First-principles data

transition-state theory on ωB97M-V//r²SCAN+rVV10 predicts that Mo(CO)6 adsorbed on a full inhibitor layer of trimethoxy(propyl)silane (bound by Si(nPr)(OMe)3 + H* → SiC5H13O2* + CH4O; 2.8 per nm²), less one molecule per cell, on amorphous SiO2 with 4.1 OH per nm² (1.45 nm² cell, gas at 10 Pa) (remark: not checked against measurements; one patch of a glass that a learned potential made; the slab has a lower form; with estimated vibrations) has a log10(equilibrium coverage) of the molecularly adsorbed species at 250 °C, as a fraction of sites and with reactions neglected of -6.0.

HSE06 gives a H interstitial in alpha-Al2O3 [R-3c] (in the energetically most favorable arrangement on its migration route) (remark: not checked against measurements) a lowest principal value of the elastic dipole tensor for q = +1, EF = E_VBM (positive = expansive) of -0.8 eV, an elastic dipole tensor, middle principal component, q = +1, EF at VBM, positive if the defect expands the lattice of 3.5 eV and a highest elastic dipole principal value for the defect with charge +1, Fermi level at the top of the valence band (expansion positive) of 11.8 eV.

transition-state theory on r²SCAN+rVV10 gives a single Mo adatom on Cu(111) with Bi in a quarter of its top layer (remark: not checked against measurements; the adatom is metastable, as it's lower once it enters or rearranges the surface; functionals disagree on its spin; the added element's arrangement is assumed) a per-path rate constant for hopping in the lowest-barrier direction at 25 °C of 85000 s⁻¹, a per-path rate constant for hopping in the lowest-barrier direction at 100 °C of 2.6e+06 s⁻¹, a per-path rate constant for hopping in the lowest-barrier direction at 250 °C of 1.3e+08 s⁻¹ and a per-path rate constant for hopping in the lowest-barrier direction at 400 °C of 1.1e+09 s⁻¹.

scalar-relativistic r²SCAN predicts that a single gas-phase pair of neutral Zn and In atoms (lowest unrestricted SCF solution located) has a number of excess majority-spin electrons at a distance of 1.3 Å of 3, a number of excess majority-spin electrons at a distance of 1.4 Å of 3, a number of excess majority-spin electrons at a distance of 1.5 Å of 3, a number of excess majority-spin electrons at a distance of 1.6 Å of 1, a number of excess majority-spin electrons at a distance of 1.8 Å of 1 and a number of excess majority-spin electrons at a distance of 2 Å of 1.

r²SCAN+rVV10 predicts that tetrakis(dimethylamido)molybdenum adsorbed on a full inhibitor layer of acetic acid (bound by AcOH → C2H3O* + O* + ½ H2; 3.9 per nm²) on clean Mo(110) (cell footprint 1.54 nm²) (remark: not checked against measurements; the adsorbed precursor is ionized, so this holds only at about one per cell) has a molecular adsorption energy (negative if bound) of -1.21 eV.

B3LYP-D4/C-PCM gives the second transition state in the aqueous cleavage of the Si-H bond of Si(GeH3)3-H (a cluster model of SiGe) by F⁻ (3 further explicit waters, etchant at 1 mol/L, associative path; at this point: Si-H breaks and H transfer) a Si–H distance to the leaving group of 2.104 Å and a magnitude of the imaginary wavenumber of 265 cm-1.

rev-vdW-DF2 predicts that Sn(NMe2)4 adsorbed on bare cubic TaN(100), distorted (coverage 0.65 per nm², reacted: split into SnC6H18N3 (on Ta) and C2H6N (on Ta), 1 Sn-N bond opened) (remark: the same calculation in r2SCAN+rVV10 missed its lab check; the thin slab distorts; the surface is metastable, as it has a lower form; other products may be lower) has a reactive adsorption energy E_ads vs. gas-phase adsorbate (more negative = stronger binding) of -5.75 eV.

r2SCAN gives an In atom (neighbours O at 2.12, 2.13, 2.18 and 2.24 Å; nearest metal Ga at 2.79 Å; 1.79 Å from the defect) with the most spin in its sphere at an O vacancy holding one H (charge 0; as H on metal; the missing O was bonded to 1 In, 1 Ga and 1 Zn; nearest metals Ga at 1.6 Å, In at 1.8 Å, Ga at 2.6 Å, Ga at 3.5 Å and Ga at 3.6 Å) in a-InGaZnO4 (remark: a learned potential made the glass; the structure isn't a minimum in HSE06; this form is never the stable one in HSE06) a local s spin magnetization inside the PAW sphere of 0.070 electrons, a p-orbital spin population in the atom's PAW sphere of 0.074 electrons and a d spin density integrated over the atom's PAW sphere of 0.012 electrons.

ωB97M-V//ωB97X-D3(BJ) predicts that the gas-phase ion-pair formation e⁻ + Sn(O)Me2 → Sn(O)Me⁺ (rearranged) + CH3⁻ + e⁻ (remark: not checked against measurements) has a thermodynamic threshold (T = 0 K) of 7.52 eV.

r²SCAN+rVV10 gives rock-salt MgO with 1 Sr for Mg in 16 formula units (stress-free, space group Im-3m) (remark: not checked against measurements) a relative contribution of O orbitals to the VB edge of 0.96, a normalised weight w_Mg at the conduction band edge of 0.48 and a normalised weight w_O at the conduction band edge of 0.48.

HSE06 predicts that vanadium (V, which isn't a vacancy) on Ca's site in CaF2 [Fm-3m] (remark: this method missed its lab check) has a lowest value of q among the stable charge states of -1 e.

HSE06 on r²SCAN geometries gives Zn on Ga's site at the extrinsic stacking fault on (0001) in GaN [P63mc] (charge -1) (remark: not checked against measurements) a dopant segregation energy at the site closest to the fault plane, taken from the side of the polar fault with the lower dopant energy, negative values meaning segregation is favored of 0.183 eV and a dopant segregation energy at the most favorable site near the fault, taken from the side of the polar fault with the lower dopant energy, negative values meaning segregation is favored of -0.001 eV.

RPBE + harmonic transition-state theory on rescaled rev-vdW-DF2 geometries and vibrations predicts that Si penetration into Al3Sc(111) (Al/Sc termination) (starting at the energetically preferred surface site and ending at the preferred site in the first 2.15 Å below the surface, 1.1 Si atoms/nm²) (remark: not checked against measurements; the saddle leads to a state with a displaced host atom) has a decimal logarithm of the rate constant k in reciprocal seconds at 200 °C of 2.5, a decimal logarithm of the rate constant k in reciprocal seconds at 300 °C of 4.3 and a decimal logarithm of the rate constant k in reciprocal seconds at 400 °C of 5.6.

HSE06 (partly with r²SCAN force constants) + T-matrix gives Cd on Ge's site in diamond-cubic Ge [Fd-3m] (charge -2) (remark: not checked against measurements) a phonon-scattering resonance frequency f_res of 1.7 THz.

B2GP-PLYP-D3(BJ)//ωB97X-D3(BJ) gives the gas-phase dissociation HMe-amd → CH3NCCH3 + NHMe (parent molecule: N,N'-dimethylacetamidine) (remark: not checked against measurements) a bond dissociation energy at 0 K of 3.81 eV.

RPBE//rev-vdW-DF2 predicts that the reaction TiF4* + AlCl2* → AlCl2F* + TiF3* on Al-terminated Al3Ti(110) (remark: this method puts whole depositions too far uphill) has a ΔrE for separately adsorbed species of 0.35 eV.

ωB97M-V//ωB97X-D3(BJ) gives the reaction C3F6(g) → CF2CFCF2(g) + F(g) (parent molecule: hexafluoropropene) (remark: not checked against measurements) a bond dissociation energy at 0 K of 5.04 eV.

PBE0-D3(BJ)//ωB97X-D3(BJ) predicts that the gas-phase dissociation SeCl(NHMe) → SeCl + NHMe (remark: not checked against measurements) has a bond dissociation energy at 0 K of 2.45 eV.

DLPNO-CCSD(T)/CBS//B3LYP-D4 plus ωB97M-V/SMD solvation with no outer waters gives the reaction of aqueous B(OH)3 with C3H4O4 to form B(C3H3O4)(OH)2(H2O) (ligand, in any protonation state: malonate) (remark: not checked against measurements, and ωB97M-V/SMD's mean absolute error on binding constants is 8.1 log units) a log K value for the reaction at 25 °C of -9.2.

transition-state theory on r²SCAN+rVV10 (no better than guessing on published processes) gives the initial uptake of bis(ethylcyclopentadienyl)ruthenium after the inhibitor (dimethylamino)trimethylsilane (100 Pa; a layer with a one-molecule gap in each cell wherever it stays) on bare Ru(0001) vs. a-HfO2 (6.7 OH/nm²) (P_prec = 10 Pa) (remark: this method missed its lab check on sticking probabilities; first steps on ideal surfaces, not a film's selectivity; one patch of a glass that a learned potential made; this approach missed its lab check on selectivity; uptake on HfO2 is rough; uptake on Ru(0001) may be too high) a log10(R_Ru(0001)/R_HfO2) for uptake at 150 °C of 22.6 and a log10(R_Ru(0001)/R_HfO2) for uptake at 250 °C of 19.4.

PBEsol gives wurtzite AlN with 8.33% Sb on the cation sublattice (fully relaxed, single Al44Sb4N48 SQS) an open-circuit LA velocity along c, vL^D of 9.46 km s⁻¹.

rev-vdW-DF2 gives the surface reaction CCO_ads → CO_ads + C_ads over Ni(111) a transition-state C–C bond length for the bond being broken of 1.82 Å, a transition-state imaginary-mode wavenumber with immobile slab atoms, sign dropped of 404 cm-1, a net charge on the adsorbate at the saddle point (Bader partitioning) of -0.71 e and a ZPE difference between transition state and initial state of -0.08 eV.

HSE06 ΔSCF on r²SCAN+rVV10 geometries predicts that bare tetragonal SrTiO3(001), TiO2-ended (remark: its lab check passed, but had no case like this; the real surface's full reconstruction is left out; its calibration, in a metal, may not carry over) has a vacuum-referenced Sr 3d5/2 XPS binding energy of the interior component at a depth of roughly 4 Å (calibrated to a single measured peak) of 137.60 eV and a vacuum-referenced Ti 2p3/2 XPS binding energy of the interior component at a depth of roughly 4 Å (calibrated to a single measured peak) of 462.35 eV.

ωB97X-D3(BJ) predicts that the gas-phase oxidative addition Ru(CH3)Cp(CO) + HCl → RuH(CH3)CpCl(CO) (remark: a species has a lower, rearranged form) has a chlorine–hydrogen distance across the broken bond in the product of 2.41 Å, a Cl–H Mayer bond order in the product (broken bond) of 0.00, a length of the new ruthenium–chlorine bond in the reaction product of 2.37 Å, a Mayer bond order of the new Ru-Cl bond in the product of 0.86, a length of the new ruthenium–hydrogen bond in the reaction product of 1.57 Å and a Mayer bond order of the new Ru-H bond in the product of 0.77.